Calculated properties

According to PBEsol on HSE06 geometries, Mn on In's site in bixbyite In2O3 [Ia-3] (charge 0, spin 2, on the In site with 6 O at a mean 2.19 Å, about C2 symmetry, nucleus: In with 6 O at 2.16 to 2.24 Å, 3.75 Å from the atom with the most spin, mean of 2 alike) has a CQ(¹¹⁵In) of 154 MHz and a net spin within the atom's Voronoi cell of 0.004 electrons.